DFT results

Task: estimate the B2GP-PLYP-D3(BJ)//ωB97X-D3(BJ) result for gaseous Re(O)H (name: hydridooxorhenium) (remark: a ground state's spin is unsure).
Answer: electronic energy of the quintet relative to the triplet 0.13 eV

Task: estimate the B2GP-PLYP-D3(BJ)//ωB97X-D3(BJ) result for gaseous Re(OH)4⁻ (triplet, anion of: tetrahydroxorhenium) (remark: a ground state's spin is unsure).
Answer: electronic energy of the quintet relative to the triplet 0.07 eV

Task: estimate the ωB97M-V//ωB97X-D3(BJ) result for gaseous RhCl(NH2)⁺ (triplet, cation of: amidochlororhodium).
Answer: electronic energy of the quintet relative to the triplet 0.46 eV

Task: estimate the B2GP-PLYP-D3(BJ)//ωB97X-D3(BJ) result for gaseous RhBr2⁺ (triplet, cation of: rhodium dibromide) (remark: a ground state's spin is unsure; spin-contaminated).
Answer: electronic energy of the quintet relative to the triplet 0.07 eV

Task: estimate the r²SCAN-D4//ωB97X-D3(BJ) result for gaseous FeH(CO)2⁺ (triplet, cation of: dicarbonylhydridoiron) (remark: a ground state's spin is unsure; a structure keeps a stray imaginary mode).
Answer: electronic energy of the quintet relative to the triplet 0.54 eV

Task: estimate the B2GP-PLYP-D3(BJ)//ωB97X-D3(BJ) result for gaseous MoH(CO)2⁺ (triplet, cation of: dicarbonylhydridomolybdenum) (remark: a ground state's spin is unsure).
Answer: electronic energy of the quintet relative to the triplet 0.14 eV

Q: What does ωB97M-V//ωB97X-D3(BJ) give for gaseous RuCl3⁺ (triplet, cation of: ruthenium trichloride)?
A: The electronic energy of the quintet relative to the triplet is 0.16 eV.

Task: estimate the ωB97M-V//ωB97X-D3(BJ) result for gaseous VS⁻ (triplet, anion of: vanadium monosulfide) (remark: a ground state's spin is unsure; spin-contaminated).
Answer: electronic energy of the quintet relative to the triplet 0.12 eV

Task: estimate the B2GP-PLYP-D3(BJ)//ωB97X-D3(BJ) result for gaseous MoCp(NH2) (name: amido(cyclopentadienyl)molybdenum).
Answer: electronic energy of the quintet relative to the triplet 0.33 eV

Task: estimate the ωB97M-V//ωB97X-D3(BJ) result for gaseous TaMe2⁻ (triplet, anion of: dimethyltantalum) (remark: a ground state's spin is unsure).
Answer: electronic energy of the quintet relative to the triplet 0.52 eV

Task: estimate the PBE0-D3(BJ)//ωB97X-D3(BJ) result for gaseous ReOBr (name: bromooxorhenium).
Answer: electronic energy of the quintet relative to the triplet 0.20 eV

Task: estimate the B2GP-PLYP-D3(BJ)//ωB97X-D3(BJ) result for gaseous PdO(OH)⁺ (triplet, cation of: hydroxooxopalladium).
Answer: electronic energy of the quintet relative to the triplet 0.15 eV